SnSi3O8 (Cmmm, No. 65), Cmm2 order / DFT-HSE06 (remark: doubtful: it includes the strain energy of another functional's geometry) / relative energy vs. Cmmm ordering 0.009 meV atom⁻¹